crystal & space group & theory & calculated energy gap [eV] \\
\hline
ilvaite (CaFe₃Si₂O₈(OH)) & Pnma & r2SCAN+U & 0.93 \\
monoclinic KNaPt(CN)₄·3H₂O & Cc & HSE06 hybrid DFT & 1.87 \\
tetragonal Y₂RhSi₂ & P4/mbm & r2SCAN meta-GGA & 0.00 \\
Cu2SiSe3 & Imm2 & HSE06 hybrid DFT & 0.52 \\